Computed values

We ran r2SCAN on O6 Sr1 Te1 Zr1 (P-31c) and found that its absolute value of the nuclear quadrupole coupling constant of zirconium is 36.1 MHz, its position of the highest-frequency peak in the zirconium NQR spectrum is 10.8 MHz, its V$_{zz}$ at the Te nucleus is 0.82 ×10²¹ V/m², its asymmetry parameter of the electric field gradient at Te is 0.00, its V$_{zz}$ at the O nucleus is 9.86 ×10²¹ V/m² and its asymmetry parameter of the electric field gradient at O is 0.16.